{"formula": "tetragonal ZnRh3Cr2", "sg": "P4/mmm", "case": "(101)-oriented surface, 5.7 Å thick film", "xc": "PBEsol", "vacuum work function [eV]": 4.32}
{"formula": "tetragonal Sn2Pd2Ba", "sg": "P4/nmm", "case": "(100)-oriented surface, 4.7 Å thick film", "xc": "r2SCAN", "vacuum work function [eV]": 3.55}
{"formula": "tetragonal RuTaHf2", "sg": "P4/mmm", "case": "(110)-oriented surface, 11.3 Å thick film", "xc": "rVV10", "vacuum work function [eV]": 4.44}
{"formula": "tetragonal Nb2HfCN2", "sg": "I4mm", "case": "(110)-oriented surface, 11.1 Å thick film", "xc": "HSE06", "remark": "doubtful", "vacuum work function [eV]": 2.81}
{"formula": "cubic Co2CrGe", "sg": "Fm-3m", "case": "(110)-oriented surface, 8.0 Å thick film", "xc": "HSE06", "remark": "doubtful", "vacuum work function [eV]": 4.40}
{"formula": "monoclinic RhRu5", "sg": "C2/m", "case": "(001)-oriented surface, 8.5 Å thick film", "xc": "MGGAC", "vacuum work function [eV]": 5.04}
{"formula": "orthorhombic Pt3Mn2Ti", "sg": "Cmmm", "case": "(010)-oriented surface, 17.7 Å thick film", "xc": "LDA", "remark": "not the ground state", "vacuum work function [eV]": 4.53}
{"formula": "orthorhombic Mo2V", "sg": "Cmcm", "case": "(010)-oriented surface, 19.5 Å thick film", "xc": "PBEsol", "vacuum work function [eV]": 4.62}